An Ag-for-Zn substitution (AgZn) in zinc-blende ZnS was studied in hybrid DFT (HSE06) (remark: a charge may not be stable; a lower state may be missing), where its emission FWHM at room temperature for electron capture in charge state 0 equals 0.28 eV.
Within DD-RSH-CAM, a W-for-Cd substitution (WCd) in zinc-blende cadmium telluride in F4̄3m is found to have an emission FWHM at room temperature for electron capture in charge state +2 of 0.31 eV.
A Re-for-Cd substitution (ReCd) in wurtzite cadmium sulfide was studied in DD-RSH-CAM, where its emission FWHM at room temperature for electron capture in charge state +2 equals 0.32 eV.
N on O's site in ZrSiO4 in I41/amd was studied in hybrid DFT (HSE06) (remark: not checked against measurements), where its emission FWHM at room temperature for electron capture in charge state 0 equals 0.78 eV.
A Br-for-F substitution (BrF) in rutile magnesium fluoride was studied in DD-RSH-CAM (remark: a charge may not be stable), where its emission FWHM at room temperature for electron capture in charge state +1 equals 0.79 eV.
Copper at the cerium position in ceria (cerium(IV) oxide) in #225 was studied in hybrid DFT (HSE06) (remark: a lower state may be missing; this method missed its lab check on levels), where its emission FWHM at room temperature for electron capture in charge state -1 equals 0.70 eV.
Rh on Hf's site in HfZrO4 in P21 (an ordered alloy) was studied in hybrid DFT (HSE06), where its emission linewidth at room temperature for hole capture by the -2 charge state equals 0.73 eV.
Within hybrid DFT (HSE06), Be on Si's site in Si2CN4 in Aea2 is found to have an emission FWHM at room temperature for electron capture in charge state -1 of 0.65 eV.
Within hybrid DFT (HSE06), a Mn-for-In substitution (MnIn) in InAl₇N₈ in Cm (ordered phase of the alloy) (remark: this method missed its lab check on levels) is found to have an emission FWHM at room temperature for electron capture in charge state 0 of 0.64 eV.
Within DD-RSH-CAM, a Fe-for-Y substitution (FeY) in trigonal yttrium oxyfluoride (remark: this method missed its lab check on levels) is found to have an emission linewidth at room temperature for hole capture by the -1 charge state of 0.83 eV.
Within DD-RSH-CAM, a Zr-for-In substitution (ZrIn) in InAlP₂ in P4̄m2 (remark: a lower state may be missing; this method missed its lab check on levels) is found to have an emission linewidth at room temperature for hole capture by the 0 charge state of 0.24 eV.
Within hybrid DFT (HSE06), a Sn-for-As substitution (SnAs) in Al₂SbAs in P4̄m2 (ordered phase of the alloy) (remark: not checked against measurements) is found to have an emission FWHM at room temperature for electron capture in charge state 0 of 0.28 eV.
Au on Mo's site in 2H-MoS2 in P63/mmc was studied in hybrid DFT (HSE06), where its emission linewidth at room temperature for hole capture by the -1 charge state equals 0.17 eV.
A Rh-for-In substitution (RhIn) in In₃AlAs₄ in P4̄3m (ordered phase of the alloy) was studied in hybrid DFT (HSE06), where its emission FWHM at room temperature for electron capture in charge state +1 equals 0.24 eV.
Within DD-RSH-CAM, a W-for-Zn substitution (WZn) in MgZnO₂ in Pmc2₁ (ordered phase of the alloy) is found to have an emission linewidth at room temperature for hole capture by the +2 charge state of 0.79 eV.
A Nb-for-Al substitution (NbAl) in ScAl₇N₈ in Cm (ordered alloy, Wyckoff position 2a, coordinated by 4 N at an average distance of 1.91 Å) was studied in DD-RSH-CAM, where its emission linewidth at room temperature for hole capture by the +1 charge state equals 0.66 eV.
Within DD-RSH-CAM, an Ag-for-Ge substitution (AgGe) in GeSi₃ in P4̄m2 (ordered phase of the alloy) (remark: this method missed its lab check on levels) is found to have an emission FWHM at room temperature for electron capture in charge state +1 of 0.18 eV.
Within hybrid DFT (HSE06), a P-for-O substitution (PO) in magnesium aluminate spinel (remark: not checked against measurements) is found to have an emission linewidth at room temperature for hole capture by the -1 charge state of 0.75 eV.
Within hybrid DFT (HSE06), Nb on Ti's site in rhombohedral BaTiO3 in R3m (remark: this method missed its lab check on levels) is found to have an emission linewidth at room temperature for hole capture by the 0 charge state of 0.67 eV.
Within hybrid DFT (HSE06), a Sn-for-Zn substitution (SnZn) in MgZn₇Se₈ in F4̄3m (chemically ordered alloy, 4b site, 4 Se neighbors, mean bond length 2.47 Å) is found to have an emission FWHM at room temperature for electron capture in charge state +2 of 0.39 eV.
Within hybrid DFT (HSE06), a Co-for-Sn substitution (CoSn) in ordered inverse spinel zinc orthostannate in P4₁22 (remark: a charge may not be stable; this method missed its lab check on levels) is found to have an emission FWHM at room temperature for electron capture in charge state 0 of 0.55 eV.